Calculations on double perovskite NiMnIn₂O₆ with r2SCAN+U yield an atomic volume of 10 Å³/atom.
With r²SCAN, we obtain for HfFe4P2 [P42/mnm] an atomic volume of 13 Å³/atom.
Calculations on Sr₂RhO₄ [I4/mmm] with r²SCAN yield an atomic volume of 14 Å³/atom.
Calculations on GdNiC₂ [Amm2] with r²SCAN yield an atomic volume of 12 Å³/atom.
Calculations on HfCu₆Al₆ [Immm] with r²SCAN yield an atomic volume of 14 Å³/atom.
Calculations on Cu₂SeBr [I4̄2d] with HSE06 yield an atomic volume of 22 Å³/atom.
With HSE06+D3, we obtain for Bi2Sb2S3 [R-3m] an atomic volume of 26 Å³/atom.
With r²SCAN, we obtain for Ga₂VO₄ [Imma] an atomic volume of 10 Å³/atom.
With r2SCAN+D4, we obtain for LaWN₃ [R3c] an atomic volume of 13 Å³/atom.
Calculations on In₃VO₆ [Ibca] with r2SCAN+U yield an atomic volume of 12 Å³/atom.
Calculations on ZrAsSe [P4/nmm] with r²SCAN yield an atomic volume of 20 Å³/atom.
With r²SCAN, we obtain for Sr₄PdCu₃ [P6̄m2] an atomic volume of 32 Å³/atom.